MACE-MPA-0 (machine-learned potential) gives W₂Ru₂GeSi₇ (space group Pm, no. 6) a minimum optical phonon frequency ω_min at the Γ point (imaginary modes negative) of 67.35 cm^-1.
PET-MAD-S 1.6 (machine-learned potential) gives CuInSe₂ (space group P3m1, no. 156) ((0001) biaxial strain, ε∥ = +2%, ε⊥ = 0) a minimum optical phonon frequency ω_min at the Γ point (imaginary modes negative) of 35.99 cm^-1.